* ScSiTe3 in P-31m, holes in the valence band: HSE06 + spin-orbit coupling absolute Seebeck coefficient S(T = 900 K) at doping level N = 1e+18 cm⁻³ 528 μV/K, absolute Seebeck coefficient S(T = 900 K) at doping level N = 1e+19 cm⁻³ 411 μV/K, absolute Seebeck coefficient S(T = 900 K) at doping level N = 1e+20 cm⁻³ 224 μV/K, absolute Seebeck coefficient S(T = 900 K) at doping level N = 1e+21 cm⁻³ 78 μV/K
* yttrium nickel boride (YNi4B) in P6/mmm: r2SCAN unscreened plasma frequency 3.6 eV, v_F,rms 0.41 ×10⁶ m/s, N(E_F) for both spins 0.36 per eV per atom, electron–phonon mass-enhancement parameter λ 0.23, electron–phonon transport coupling constant λ_tr 0.22, λ_tr-weighted median phonon energy 17 meV